First-principles data

formula	space group	theory	remark	enthalpy of mixing ΔH_mix from the C2/m end members Ba2Ni2As2N and Ba2Mn2As2N [meV/atom]
Ba4Mn3NiAs4N2	P1, triclinic	GGA-PBEsol	doubtful: the cell and its end members may not have kept one structure	-43.87